CuCoBr4 [I-4] by r2SCAN+U+rVV10 → electric field gradient Vzz at Cu -13.1 ×10²¹ V/m², asymmetry parameter η of the Cu EFG tensor 0.00, magnitude of the Cu quadrupole coupling constant 69.5 MHz, highest nuclear quadrupole resonance frequency of copper 34.7 MHz, electric field gradient Vzz at Co 3.61 ×10²¹ V/m², asymmetry parameter η of the Co EFG tensor 0.00